DFT results

Q: What does HSE06-D3(BJ)//r2SCAN+rVV10 give for the reaction O-H* + Mo(C6H6)2 → O-Mo(C6H6)(C6H6·H)* at a full inhibitor layer of (dimethylamino)trimethylsilane (bound by SiMe3(NMe2) + H* → SiC3H9* + C2H7N; 2.8 per nm²), less one molecule per cell, on amorphous SiO2 surface with an OH density of 4.1 nm⁻² (1.45 nm² periodic slab model) (remark: not checked against measurements; one patch of a glass that a learned potential made; the slab has a lower form)?
A: The activation barrier (from the adsorbed state) is 2.38 eV.